GdSi [Pnma]
functional: r2SCAN meta-GGA
energy of formation: -0.84 eV/atom

tetragonal Y3TiPd12 [#123]
functional: r2SCAN meta-GGA
energy of formation: -0.82 eV/atom

monoclinic BaGeTe3 [#12]
functional: r²SCAN+rVV10
energy of formation: -0.83 eV/atom

rhombohedral La2SeF4 [#166]
functional: r2SCAN meta-GGA
energy of formation: -4.03 eV/atom